First-principles data

first transition state in the aqueous cleavage of the B-O bond of B(OH)F-OSi(OH)3 (a cluster model of borosilicate glass) by HF2⁻, 3 further explicit waters, etchant at 1 mol/L, associative path; at this point: B-F forms
functional: B3LYP-D4/C-PCM
B–O distance to the leaving group: 1.385 Å
magnitude of the imaginary frequency ν‡: 208 cm^-1
length of the forming B–F bond: 2.073 Å
angle θ between the incipient bond and the bond to the leaving group (LG): 98 °

second transition state in the aqueous cleavage of the B-O bond of B(OH)2-OSi(OH)3 (a cluster model of borosilicate glass) by water (helped by ethylenediamine), 3 further explicit waters, etchant at 1 mol/L, associative path; at this point: 2 H transfers
functional: B3LYP-D4/C-PCM
B–O distance to the leaving group: 1.453 Å
magnitude of the imaginary frequency ν‡: 1098 cm^-1

third transition state in the aqueous cleavage of the B-O bond of B(OH)2-OSi(OH)3 (a cluster model of borosilicate glass) by water (helped by H3PO4), 3 further explicit waters, etchant at 1 mol/L, associative path; at this point: B-O breaks
functional: B3LYP-D4/C-PCM
B–O distance to the leaving group: 1.824 Å
magnitude of the imaginary frequency ν‡: 139 cm^-1

gaseous B(OiPr)2, name: diisopropoxoboron
functional: ωB97X-D3(BJ)
B–O interatomic distance (central atom to ligand): 1.346 Å
bond angle ∠(O–B–O): 121 °

second transition state in the aqueous cleavage of the B-O bond of B(OH)2-OSi(OH)3 (a cluster model of borosilicate glass) by water (helped by H2SO4), 3 further explicit waters, etchant at 1 mol/L, its parts already together, associative path; at this point: 2 H transfers
functional: B3LYP-D4/C-PCM
B–O distance to the leaving group: 1.556 Å
magnitude of the imaginary frequency ν‡: 462 cm^-1

first transition state in the aqueous cleavage of the B-O bond of B(OH)2-OSi(OH)3 (a cluster model of borosilicate glass) by HF with H3O⁺, 3 further explicit waters, etchant at 1 mol/L, its parts already together, associative path; at this point: B-F forms and H transfer
functional: B3LYP-D4/C-PCM
B–O distance to the leaving group: 1.394 Å
magnitude of the imaginary frequency ν‡: 375 cm^-1
length of the forming B–F bond: 1.945 Å
angle θ between the incipient bond and the bond to the leaving group (LG): 98 °

the intermediate in the aqueous cleavage of the B-O bond of B(OH)2-OPO(OH)2 (a cluster model of borophosphosilicate glass) by HF, 3 further explicit waters, etchant at 1 mol/L, associative path; at this point: adduct
functional: B3LYP-D4/C-PCM
B–O distance to the leaving group: 1.499 Å
B-F bond length (entering group): 1.419 Å
bond angle between the newly attached and departing groups: 106 °

gaseous BOI, name: iodooxoboron
functional: ωB97X-D3(BJ)
internuclear separation R(B–O): 1.203 Å
internuclear separation R(B–I): 2.045 Å
iodine–boron–oxygen angle: 180 °

second transition state in the aqueous cleavage of the B-O bond of [B(OH)2(OOH)-OH]⁻ by H2O2 (keeping its O-O bond), 3 further explicit waters, etchant at 1 mol/L, dissociative path; at this point: B-O forms
functional: B3LYP-D4/C-PCM
B–O distance to the leaving group: 3.634 Å
magnitude of the imaginary frequency ν‡: 151 cm^-1
length of the forming B–O bond: 2.278 Å
angle θ between the incipient bond and the bond to the leaving group (LG): 44 °

intermediate in the aqueous cleavage of the B-O bond of B(OH)2-OSi(OH)3 (a cluster model of borosilicate glass) by NH2O⁻, 3 further explicit waters, etchant at 1 mol/L, associative path; at this point: adduct
functional: B3LYP-D4/C-PCM
B–O distance to the leaving group: 1.476 Å

B(OH)2-OH in an aqueous medium, prior to attack on the bond marked by the dash
functional: B3LYP-D4/C-PCM
B–O distance to the leaving group: 1.371 Å

first intermediate in the aqueous cleavage of the B-O bond of B(OH)2-OB(OH)2 (a cluster model of B2O3) by acid hydrolysis with H3O⁺, 3 further explicit waters, etchant at 1 mol/L, associative path; at this point: adduct
functional: B3LYP-D4/C-PCM
B–O distance to the leaving group: 1.434 Å

first transition state in the aqueous cleavage of the B-O bond of [BF(OH)2-OH]⁻ by HF, 3 further explicit waters, etchant at 1 mol/L, dissociative path; at this point: B-O breaks
functional: B3LYP-D4/C-PCM
B–O distance to the leaving group: 1.964 Å
magnitude of the imaginary frequency ν‡: 233 cm^-1

first transition state in the aqueous cleavage of the B-O bond of B(OH)2-OSi(OH)3 (a cluster model of borosilicate glass) by water (helped by H3PO4), 3 further explicit waters, etchant at 1 mol/L, associative path; at this point: B-O forms
functional: B3LYP-D4/C-PCM
B–O distance to the leaving group: 1.406 Å
magnitude of the imaginary frequency ν‡: 195 cm^-1
length of the forming B–O bond: 2.071 Å
angle θ between the incipient bond and the bond to the leaving group (LG): 100 °

fourth transition state in the aqueous cleavage of the B-O bond of B(OH)2-OB(OH)2 (a cluster model of B2O3) by water, 3 further explicit waters, in pure water, associative path; at this point: B-O breaks
functional: B3LYP-D4/C-PCM
B–O distance to the leaving group: 1.754 Å
magnitude of the imaginary frequency ν‡: 67 cm^-1

the second transition state in the aqueous cleavage of the B-O bond of B(OH)2-OB(OH)2 (a cluster model of B2O3) by OH⁻, 3 further explicit waters, etchant at 1 mol/L, associative path; at this point: B-O breaks
functional: B3LYP-D4/C-PCM
B–O distance to the leaving group: 2.185 Å
magnitude of the imaginary frequency ν‡: 174 cm^-1

the second transition state in the aqueous cleavage of the B-O bond of [B(OH)2F-OSiH3]⁻ (a cluster model of borosilicate glass) by OH⁻, 3 further explicit waters, etchant at 1 mol/L, dissociative path; at this point: B-O forms and 2 H transfers
functional: B3LYP-D4/C-PCM
remark: continuum solvation is poor at so high a charge
B–O distance to the leaving group: 3.756 Å
magnitude of the imaginary frequency ν‡: 248 cm^-1
length of the forming B–O bond: 1.994 Å
angle θ between the incipient bond and the bond to the leaving group (LG): 40 °

first intermediate in the aqueous cleavage of the B-O bond of B(OH)2-OSi(OH)3 (a cluster model of borosilicate glass) by acetic acid, 3 further explicit waters, etchant at 1 mol/L, associative path; at this point: adduct
functional: B3LYP-D4/C-PCM
B–O distance to the leaving group: 1.478 Å

first transition state in the aqueous cleavage of the B-O bond of B(OH)2-OSi(OH)3 (a cluster model of borosilicate glass) by acid hydrolysis with H3O⁺, 1 further explicit water, etchant at 1 mol/L, associative path; at this point: B-O forms
functional: B3LYP-D4/C-PCM
B–O distance to the leaving group: 1.397 Å
magnitude of the imaginary frequency ν‡: 196 cm^-1
length of the forming B–O bond: 1.925 Å
angle θ between the incipient bond and the bond to the leaving group (LG): 99 °

first transition state in the aqueous cleavage of the B-O bond of [B(OH)2F-OSiH3]⁻ (a cluster model of borosilicate glass) by acid hydrolysis with H3O⁺, 3 further explicit waters, etchant at 1 mol/L, dissociative path; at this point: B-O breaks
functional: B3LYP-D4/C-PCM
B–O distance to the leaving group: 1.963 Å
magnitude of the imaginary frequency ν‡: 226 cm^-1

second intermediate in the aqueous cleavage of the B-O bond of B(OH)2-OSi(OH)3 (a cluster model of borosilicate glass) by water (helped by H2PO4⁻), 3 further explicit waters, etchant at 1 mol/L, associative path; at this point: adduct
functional: B3LYP-D4/C-PCM
B–O distance to the leaving group: 1.456 Å

second intermediate in the aqueous cleavage of the B-O bond of B(OH)2-OSi(OH)3 (a cluster model of borosilicate glass) by NH2OH (by its O), 3 further explicit waters, etchant at 1 mol/L, associative path; at this point: adduct
functional: B3LYP-D4/C-PCM
B–O distance to the leaving group: 1.640 Å

intermediate in the aqueous cleavage of the B-O bond of [B(OH)2(OOH)-OH]⁻ by H2O2 (keeping its O-O bond), 3 further explicit waters, etchant at 1 mol/L, dissociative path; at this point: with the bond broken and nothing in its place
functional: B3LYP-D4/C-PCM
B–O distance to the leaving group: 5.059 Å

gaseous BOF, name: fluorooxoboron
functional: ωB97X-D3(BJ)
internuclear separation R(B–O): 1.208 Å
internuclear separation R(B–F): 1.289 Å
fluorine–boron–oxygen angle: 180 °

gaseous BOCl, name: chlorooxoboron
functional: ωB97X-D3(BJ)
internuclear separation R(B–O): 1.205 Å
internuclear separation R(B–Cl): 1.687 Å
chlorine–boron–oxygen angle: 180 °

first intermediate in the aqueous cleavage of the B-O bond of B(OH)2-OSi(OH)3 (a cluster model of borosilicate glass) by water (helped by ethylenediamine), 3 further explicit waters, etchant at 1 mol/L, associative path; at this point: adduct
functional: B3LYP-D4/C-PCM
B–O distance to the leaving group: 1.429 Å

intermediate in the aqueous cleavage of the B-O bond of [B(OH)F2-OSiH3]⁻ (a cluster model of borosilicate glass) by water (helped by H3PO4), 3 further explicit waters, etchant at 1 mol/L, dissociative path; at this point: with the bond broken and nothing in its place
functional: B3LYP-D4/C-PCM
B–O distance to the leaving group: 2.629 Å

first intermediate in the aqueous cleavage of the B-O bond of B(OH)2-OSi(OH)3 (a cluster model of borosilicate glass) by HF with H3PO4, 3 further explicit waters, etchant at 1 mol/L, its parts already together, associative path; at this point: adduct
functional: B3LYP-D4/C-PCM
B–O distance to the leaving group: 1.458 Å
B-F bond length (entering group): 1.446 Å
bond angle between the newly attached and departing groups: 109 °

third transition state in the aqueous cleavage of the B-O bond of B(OH)2-OSi(OH)3 (a cluster model of borosilicate glass) by HF with acetic acid, 3 further explicit waters, etchant at 1 mol/L, its parts already together, associative path; at this point: 2 H transfers
functional: B3LYP-D4/C-PCM
B–O distance to the leaving group: 1.545 Å
magnitude of the imaginary frequency ν‡: 872 cm^-1

Cu in No. 225, pair of boron and oxygen interstitials, supercell with 108 lattice sites
functional: r²SCAN
d(B–O) in the lowest-energy structure found: 1.35 Å

second transition state in the aqueous cleavage of the B-O bond of B(OH)2-OSi(OH)3 (a cluster model of borosilicate glass) by water (helped by F⁻), 3 further explicit waters, etchant at 1 mol/L, associative path; at this point: H transfer
functional: B3LYP-D4/C-PCM
B–O distance to the leaving group: 1.457 Å
magnitude of the imaginary frequency ν‡: 651 cm^-1

second intermediate in the aqueous cleavage of the B-O bond of B(OH)2-OSi(OH)3 (a cluster model of borosilicate glass) by HF2⁻, 3 further explicit waters, etchant at 1 mol/L, associative path; at this point: adduct
functional: B3LYP-D4/C-PCM
B–O distance to the leaving group: 1.457 Å
B-F bond length (entering group): 1.442 Å
bond angle between the newly attached and departing groups: 109 °